crystal & case & theory & remark & total electron-impact ionization cross section at 70 eV [Å²] & total electron-impact ionization cross section at 100 eV [Å²] & total electron-impact ionization cross section at 200 eV [Å²] & total electron-impact ionization cross section at 500 eV [Å²] & total electron-impact ionization cross section at 1000 eV [Å²] \\
\hline
gaseous SiF(NMe2) & name: (dimethylamido)fluorosilicon & binary-encounter-Bethe (BEB) theory on Hartree-Fock orbitals with an ωB97M-V threshold & not checked against measurements & 11.0 & 10.9 & 8.85 & 5.29 & 3.23 \\